First-principles data

With DFT-PBEsol, we obtain for trigonal Ru$_{7}$Al$_{2}$ in P$\bar{3}$m1 a mean density of states in a window of roughly ±0.2 eV centred on E$_{F}$ of 0.942 states/eV per atom, a spin polarisation near the Fermi level of -14.99 % and a maximum local spin moment of 1.016 μ_B.
With PBEsol+D3(BJ), we obtain for trigonal CdSnS in P3m1 a mean density of states in a window of roughly ±0.2 eV centred on E$_{F}$ of 0.326 states/eV per atom and a mean Fermi speed of 7.308 10⁵ m/s.